PBEsol predicts that Sc incorporated on the Ti sublattice in α-titanium sesquioxide (1 in 16) has a substitution energy of -1.21 eV.
PBEsol predicts that Sb incorporated on the Se sublattice in a sheet of MoWS3Se (1 in 6) has a substitution energy of 2.14 eV.
r2SCAN+SOC gives Cd incorporated on the Ga sublattice in Zn-Ga compound Zn2Ga [I4/mmm] (1 in 9) a substitution energy of 0.17 eV.
LDA gives H incorporated on the O sublattice (site 3 of 4) in monocalcium aluminate [P21/m] (1 in 16) (remark: doubtful: it includes the strain energy of another functional's geometry) a substitution energy of 8.00 eV.
LDA predicts that Ir incorporated on the In sublattice in delafossite silver indium oxide (1 in 7) (remark: doubtful: it includes the strain energy of another functional's geometry) has a substitution energy of 2.65 eV.
HSE06 gives Ga incorporated on the Al sublattice in V-Al compound V7Al [R-3m] (1 in 4) a substitution energy of -0.15 eV.
rVV10 predicts that Mn incorporated on the Zn sublattice (site 3 of 4) in magnesium zinc oxide (MgZn2O3) [Amm2] (1 in 8) has a substitution energy of 0.29 eV.
HSE06 predicts that Sb incorporated on the Ti sublattice in rubidium copper titanium sulfide (Rb2Cu2TiS4) [P42/mcm] (1 in 4) (remark: doubtful: it includes the strain energy of another functional's geometry) has a substitution energy of 5.98 eV.
r2SCAN+D3(BJ)-ATM predicts that Se incorporated on the O sublattice (site 1 of 2) in ramsdellite titania (1 in 16) has a substitution energy of 4.96 eV.
SevenNet-0 (machine-learned potential) gives Ge incorporated on the Sb sublattice in scandium bismuth antimonide (Sc4BiSb2) [I-42d] (1 in 8) a substitution energy of 0.05 eV.
TM gives Sn incorporated on the Bi sublattice in potassium lithium bismuth oxide (KLi6BiO6) [R-3m] (1 in 4) (remark: doubtful: it includes the strain energy of another functional's geometry) a substitution energy of -0.59 eV.
HSE06 predicts that O substituting for S (4-fold site) in CaBiS2Br [C2/m] (1 in 12) has a substitution energy of -0.92 eV.
HSE06 gives Cd substituting for Sc (14-fold site) in Mg4Sc3Ag [P4/mmm] (1 in 12) a substitution energy of -0.10 eV.
HSE06 gives La incorporated on the Sr sublattice in strontium palladium silver silicide (SrPdAgSi2) [I-4m2] (1 in 5) a substitution energy of -1.29 eV.
PBEsol gives Ga incorporated on the Al sublattice (site 1 of 5) in Sr-Au-Al compound Sr2AuAl7 [P4mm] (1 in 28) a substitution energy of -0.33 eV.
SevenNet-0 (machine-learned potential) predicts that Er incorporated on the Sr sublattice in Ruddlesden-Popper strontium orthotitanate (1 in 10) has a substitution energy of -0.92 eV.